compound; space group; case; method; result
β-Ge3N4; P6_3/m, #176; under biaxial strain of +1% in the (0001) plane; DFT (PBE); out-of-plane strain normal to (0001) -0.413 %
trigonal MoS8VW2; P3m1, #156; using the TaW2MoS8 cell parameters; DFT (LDA); "near-Fermi-level density of states (DOS, window half-width ≈ 0.4 eV) 0.205 states/eV per atom; spin polarization near the Fermi level -6.83 %; max. atomic spin moment ms 0.307 Bohr magnetons"